Task: estimate the Boltzmann equation in PET-MAD, on a structure that the potential relaxed and DFT didn't result for MgSiSb2 (I-42d) (temperature: 300).
Answer: MLIP-BTE ⟨κ_lat⟩ at 300 K 10.47 W/(m K), κL along the highest-κL direction (BTE, MLIP, 300 K) 11.24 W/(m K), Boltzmann-transport lattice thermal conductivity κl along the poorest-conducting direction at 300 K from a machine-learned force field 10.08 W/(m K), κL,max/κL,min at 300 K (MLIP, BTE) 1.11, average lattice thermal conductivity without isotope scattering at 300 K from the Boltzmann transport equation with a machine-learned interatomic potential 10.65 W/(m K) and average phonon broadening relative to mode frequency at 300 K from the BTE with a machine-learning force field 0.50 %

Q: What does r2SCAN+rVV10 give for TcGa2Sn (Cmce)?
A: The total magnetic moment per atom is 0.00 μB per atom.

Task: estimate the r²SCAN result for CaYO2F (R3m).
Answer: calculated smallest valence-to-conduction band separation at the same k-point 3.60 eV

Q: What does Boltzmann equation in PET-MAD, on a structure that the potential relaxed and DFT didn't give for AgCuO2 (I41/a) (temperature: 300)?
A: The coherence (tunnelling) conductivity normalised to total κL at 300 K (BTE, MLIP force constants) is 8.12 %, the proportion of heat-carrying phonon scattering due to 4-phonon interactions at 300 K (Peierls-Boltzmann equation, machine-learning force field) is 10.2 % and the Λ50 at 300 K (phonon BTE, MLIP) is 6.8 nm.

Q: What does r²SCAN give for Np2Cr2C3 (C2/m)?
A: The total magnetic moment per atom is 0.00 μB per atom.

Q: What does r²SCAN give for LiLaMg2(112) (Cmcm)?
A: The surface energy per unit area is 0.79 J/m2.

Q: What does r2SCAN+rVV10 give for HgZn2BeSe4 (I-42m)?
A: The density is 6.11 g/cc, the decomposition energy (negative if stable) is 16 meV per atom and the cohesion energy is 3.04 eV atom⁻¹.

Task: estimate the AMSET without the carriers' screening of phonons (r2SCAN's bands fitted to HSE06's, with spin-orbit coupling) result for Sn4Te3Se (Pm) (temperature: 900, bands: hse06, carriers: electrons, doping: 19).
Answer: POP share of the total electron scattering rate at 900 K (pure crystal) 70 %, inverse electron lifetime due to polar phonons in the impurity-free crystal at 900 K 84.8 per ps and Seebeck coefficient calculated with AMSET at 900 K and an electron concentration of 10¹⁹ cm⁻³ -366 μV/K